Mg on Al's site next to interstitial H in theta-Al2O3 (C2/m) (charge -1, spin 1/2, on the Al site with 6 O at a mean 1.93 Å, about C1 symmetry, nucleus: O with 3 Al at 1.77 to 1.87 Å, 2.26 Å from the atom with the most spin) was studied in HSE (remark: this charge is never the stable one), where its ¹⁷O principal hyperfine coupling constant (smallest in magnitude) equals -27.9 MHz, its ¹⁷O HFC principal value A_ii (second largest in magnitude) equals -27.9 MHz, its largest-magnitude principal value of the ¹⁷O hyperfine tensor equals -44.6 MHz and its core contribution to the ¹⁷O Fermi contact term equals 3.77 MHz.